Simulation summary

When CaEuCu2Sb2 (P-3m1) is calculated with r2SCAN, the Sb 5s-band center vs. EF (occupied states) is -10.09 eV, the number of electrons in occupied 5p states per Sb atom is 4.3 and the Sb 5p-band center vs. EF (occupied states) is -3.10 eV. We ran r2SCAN on BaGaIrO6 (P312, trigonal) and found that its magnetic moment is 0.0 μB/atom.